Crystal	Case	Functional	Remark	Result
HCHO* on Ir(111) with C5H5 preadsorbed at 1.9 nm⁻²	1.61 nm² surface supercell	rev-vdW-DF2	the layer has a lower arrangement that the search missed	net charge of the adsorbed species by Bader analysis -0.52 e; ΔΦ_ads 0.00 eV; largest harmonic frequency of the adsorbed species 2970 cm⁻¹
NH2 adsorbed on diamond(111), with one H on each top C atom	coverage 1.14 per nm², intact	r2SCAN+rVV10	at best metastable, as a reacted form is lower in r2SCAN+rVV10	net charge of the adsorbed species by Bader partitioning -0.06 e; adsorption-induced vacuum level shift 0.15 eV; absolute Hirshfeld spin moment of the adsorbate 0.89 μB
O2 adsorbed on Rh(211) already carrying 5.6 Cl adatoms per square nanometre	1.07 nm² surface supercell	rev-vdW-DF2	an adsorbed state may be short-lived	net charge of the adsorbed species by Bader analysis -0.69 e; ΔΦ_ads 0.18 eV; largest harmonic frequency of the adsorbed species 778 cm⁻¹
N2 adsorbate on Ru(0001) predosed with 2.9 tmm per square nanometre	1.02 nm² cell, tmm: trimethylenemethane	rev-vdW-DF2	-	net charge of the adsorbed species by Bader analysis -0.36 e; ΔΦ_ads 0.26 eV; largest harmonic frequency of the adsorbed species 2034 cm⁻¹
CH3N(CH3)CHCH adsorbed on the Al-terminated NiAl(100) surface	-	rev-vdW-DF2	-	net charge of the adsorbed species by Bader analysis -2.17 e; work function shift on adsorption at 1 adsorbate per 1.0 nm² -0.71 eV; largest harmonic frequency of the adsorbed species 3034 cm⁻¹